Within DFT-r2SCAN, Ru<sub>8</sub>SrO<sub>20</sub> (No. 113) is found to have a largest local moment of 1.30 μ_B, a magnetic polarization J of 0.00 T and an energy of the lowest non-ferromagnetic order relative to the ferromagnetic state of -38 meV per magnetic atom.